Computed values

Task: estimate the the study of doping limits (r²SCAN, against HSE06's band edges) result for Cu3Sc2AlO6 (R-3c).
Answer: p-type doping limit above the valence-band top -0.89 eV and n-type doping limit below the conduction-band bottom 2.21 eV

Task: estimate the DFT-r2SCAN result for hexagonal HfWNi6 (P6_3/mmc, hexagonal).
Answer: net magnetic moment 0.00 μB/atom

Q: What does DFT-r2SCAN give for rhombohedral Zn2TeSe (R3m, rhombohedral)?
A: The shear modulus is 27 GPa and the Young's modulus is 70 GPa.

Task: estimate the DFT-r2SCAN result for interstitial H in Pt3In3Ge4 (Im-3m).
Answer: binding energy of one added H atom -0.74 eV, volume that one added H atom takes up 7.4 Å³ and change of the cell's net moment with one H atom added 0.00 μB

Task: estimate the a learned potential, on a structure that the potential relaxed and DFT didn't result for orthorhombic YGe (Cmcm, orthorhombic).
Answer: volume by a learned potential, on a structure that it relaxed and DFT didn't 22.38 Å³ per atom, formation energy by a learned potential, on a structure that it relaxed and DFT didn't -0.940 eV per atom and energy above rivals by a learned potential, on a structure that it relaxed and DFT didn't 26 meV per atom

Task: estimate the DFT-r2SCAN result for orthorhombic Ca4Ga (Pbcm, orthorhombic).
Answer: calculated band gap 0.00 eV

Task: estimate the DFT-r2SCAN result for tetragonal YMnSi (P4/nmm, tetragonal).
Answer: density 4.92 g/cm³, energy above competing phases -16 meV/atom, cohesive energy 4.68 eV/atom and states at Fermi level 0.37 per eV per atom

Task: estimate the BEEF-vdW, on RPBE's structures result for the (01-12) surface of YAg4Sn3Te8 (R-3m) (slab: large).
Answer: adsorption energy of H by BEEF-vdW 0.53 eV, adsorption energy of CO by BEEF-vdW -0.51 eV and adsorption energy of H less that of CO by BEEF-vdW 1.03 eV